Within GGA-PBEsol, tetragonal Ba2Au(100) (I4/mcm, #140) (film thickness 7.8 Å) is found to have a surface energy σ of 0.26 J m⁻².
tetragonal Na2InGaSe4(100) (I-4, #82) (film thickness 16.8 Å) was studied in HSEsol, where its electron affinity χ equals 3.88 eV.
hexagonal La3ZnAl3Si2(10-10) (P-62m, #189) (film thickness 6.2 Å) was studied in DFT-LDA (remark: doubtful: it includes the strain energy of another functional's geometry), where its surface energy σ equals 1.20 J m⁻².
monoclinic Sc4SbTeS2 (P2/m, #10) was studied in r²SCAN, where its theoretical density equals 4.818 g/cc, its mean NN distance equals 2.685 Å, its lattice parameter along the a axis equals 6.724 Å, its unit cell dimension b equals 3.874 Å, its c lattice constant equals 6.899 Å and its β angle of the conventional unit cell equals 108.9 degrees.
monoclinic Pd2In (C2/m, #12) was studied in HSE, where its mean density of states in a window of roughly ±0.2 eV centred on EF equals 0.227 states/eV per atom.
Within HSE, tetragonal MoRh3Al2(110) (P4/mmm, #123) (film thickness 8.1 Å) is found to have a mean density of states in a window of roughly ±0.2 eV centred on EF of 0.303 states/eV per atom.
A neutral B-site vacancy (site 2 of 3) in monoclinic Al2B5N7 (Cm, #8) (42-atom cell, chemical potentials of the pure elements) was studied in DFT-LDA (remark: doubtful: it includes the strain energy of another functional's geometry), where its defect formation energy equals 8.41 eV.
tetragonal Rh8Al(110) (I4/mmm, #139) (film thickness 5.7 Å) was studied in r2SCAN+D3(BJ), where its mean density of states in a window of roughly ±0.2 eV centred on EF equals 1.380 states/eV per atom.
Within TM, a neutral Ba-site vacancy in tetragonal BaRu2BP (I4mm, #107) (25-atom cell, chemical potentials of the pure elements) (remark: doubtful: it includes the strain energy of another functional's geometry) is found to have a defect formation energy of 3.85 eV.
Sn substituting for Al (next to 9 Al and 3 Cr) in Cr5Al8 (R3m) (1 in 16) was studied in GGA-PBEsol, where its substitution energy equals 1.82 eV.
Within HSE, trigonal MgYAu2Zn2(11-20) (P-3m1, #164) (film thickness 6.7 Å) (remark: doubtful: it includes the strain energy of another functional's geometry) is found to have a surface energy σ of 1.19 J m⁻².
An isolated sheet of rhombohedral Y2CBr2 (R-3m, #166) (1L nanosheet) was studied in r2SCAN+D3(BJ) (remark: doubtful), where its hole eff. mass (directional harmonic avg.) equals 0.809 m₀.
A Ge substitutional on Co in cubic Mn2CoAl (F-43m, #216) (1-in-8 replacement) was studied in r2SCAN+rVV10 (remark: doubtful: the run may have ended in a false, metastable or unconverged electronic or spin state), where its substitution energy equals 1.08 eV.
Within HISS+SOC, tetragonal CaZrV2O8(100) (I-4m2, #119) (film thickness 7.0 Å) is found to have an electron affinity χ of 4.08 eV.
A neutral Ga antisite on the In site in monoclinic InGaAlSb3 (Cm, #8) (36-atom cell, chemical potentials of the pure elements) was studied in PET-OMAD-S (machine-learned potential), where its defect formation energy equals -0.06 eV.
cubic Rb2RuI6(111) (Fm-3m, #225) (film thickness 12.7 Å) was studied in r2SCAN+rVV10 (remark: doubtful: it includes the strain energy of another functional's geometry), where its surface energy σ equals 0.15 J m⁻².
Within r²SCAN, Al substituting for Ge (next to 6 Fe and 3 Ta) in TaFeGe (P-62m) (11.1% Al) is found to have a spin polarisation near the Fermi level of -2.17 % and a max. atomic spin moment ms of 1.791 μ_B.
rhombohedral KRhF6(11-20) (R-3m, #166) (film thickness 7.5 Å) was studied in HSE (remark: doubtful: this k-mesh is coarse for a metal), where its valence band maximum below the vacuum level equals 9.77 eV.
monoclinic Cd3Al2GaBi3Te3 (Cm, #8) was studied in r²SCAN, where its theoretical density equals 6.058 g/cc, its mean NN distance equals 2.734 Å, its lattice parameter along the a axis equals 7.870 Å, its unit cell dimension b equals 13.63 Å, its c lattice constant equals 7.961 Å and its β angle of the conventional unit cell equals 109.3 degrees.
ScPdCu (Cmcm) was studied in GGA-PBEsol, where its mean density of states in a window of roughly ±0.4 eV centred on EF equals 0.638 states/eV per atom.
Li substituting for In in Nb3In (Pm-3n) (1 in 8) was studied in r2SCAN+rVV10, where its mean density of states in a window of roughly ±0.4 eV centred on EF equals 1.230 states/eV per atom.
monoclinic Pd3AgZn(001) (C2/m, #12) (film thickness 14.1 Å) was studied in HSE, where its mean density of states in a window of roughly ±0.2 eV centred on EF equals 0.242 states/eV per atom.
Within GGA-PBEsol, monoclinic IrSnTe4 (C2/m, #12) is found to have a formation energy from the elements of -0.23 eV per atom.
orthorhombic Sc3Ag2RhGe3 (Amm2, #38) was studied in r²SCAN, where its mean nearest-neighbour (NN) distance of silver for a coordination number of 12 equals 2.948 Å.